Calculated properties

C11H8ClN3O in P-1, no. 2 by r2SCAN+rVV10 -> electron effective mass at 3° from the a axis 1.9 m_0, me* at 7° from b 20 m_0, me* at 6° from the ab-plane normal 36 m_0